Calculated properties

DFT (r2SCAN) run on melt-quenched amorphous 50B2O3–29Al2O3–21Y2O3 (mol%) (remark: a learned potential made the glass) finished: static dielectric constant = 8.59
r2SCAN with HSE06's shift run on melt-quenched amorphous C35Si35B30 (mass density 2.308 g cm⁻³) (remark: a learned potential made the glass; this method failed a lab check: refractive index) finished: refractive index at 633 nm = 3.169
DFT (r2SCAN) run on a-Co43Fe27B22Mo8 (remark: a learned potential made the glass) finished: density = 8.116 g/cm³, mean coordination = 12.2, mean bond length = 2.454 Å, formation energy = 0.0301 eV/atom
DFT (r2SCAN) run on melt-quenched amorphous 67.5SiO2–25La2O3–7.5TiO2 (mol%) (remark: a learned potential made the glass) finished: static dielectric constant = 12.5